| Formula | Case | Theory | Remark | Result |
|---|---|---|---|---|
| the reaction C2H5* + O* → CH3CH* + OH* on Mo(321) | - | optB88-vdW//rev-vdW-DF2 | not checked against measurements | ΔE of reaction with adsorbates at infinite separation 0.78 eV |
| TiN (100), bare | reaction [CH3S]* + MoCl5 → Cl* + [CH3S]MoCl4 at a full inhibitor layer of methanethiol (bound by MeSH → CH3S* + ½ H2; 6.2 per nm²), 1.78 nm² of surface per supercell | r2SCAN+rVV10 | not checked against measurements; its electronic state is in doubt; other bonds change too | ΔE, separated reactants → adsorbed products -1.44 eV |
| H-terminated Si0.5Ge0.5(100)-(2×1) (one H per dimer atom) | reaction Si-H* + SiH4 → Si-SiH3* + H2, 1.22 nm² of surface per supercell | r2SCAN+rVV10 | not checked against measurements; one random arrangement of the alloy; other bonds change too | ΔE, separated reactants → adsorbed products -0.19 eV; ΔE, separated reactants → separated products -0.17 eV; energy cost of desorbing the volatile by-product 0.02 eV |
| the reaction HCOOH* + O* → HCOO* + OH* on Ru(10-15) | - | r2SCAN+rVV10//rev-vdW-DF2 | not checked against measurements | ΔE of reaction with adsorbates at infinite separation -0.88 eV |
| the reaction Al(Me-amd)(CH3)2* → Al(CH3)2* + Me-amd* on Al/Co-terminated CoAl(110) | Me-amd: N,N'-dimethylacetamidinate | r2SCAN+rVV10//rev-vdW-DF2 | this method puts whole depositions too far uphill; a bond is so stretched that an adsorbate may be little more than its pieces; the slab's lower magnetic state isn't used | ΔE of reaction with adsorbates at infinite separation 0.25 eV |
| bare W(110) surface | reaction HfCpCl3 → Hf(C5H5)Cl2* + Cl* (HfCpCl3 = trichloro(cyclopentadienyl)hafnium) at a full inhibitor layer of aniline (bound by aniline → C6H6N* + ½ H2; 2.0 per nm²), 1.48 nm² of surface per supercell | rev-vdW-DF2//r2SCAN+rVV10 | not checked against measurements | ΔE, separated reactants → adsorbed products -0.88 eV |
| surface reaction CH3C(C)OH_ads → CH2C(C)OH_ads + H_ads on single-crystal Ir(211) | - | RPBE//rev-vdW-DF2 | not checked against measurements | ΔE of reaction with adsorbates at infinite separation -0.03 eV |
| elementary step Al(N(CH3)2)(ads) → Al(ads) + N(CH3)2(ads) on the mixed Al/Ir-terminated IrAl(110) surface | - | rev-vdW-DF2 | this method puts whole depositions too far uphill | ΔE of reaction with adsorbates at infinite separation 0.85 eV |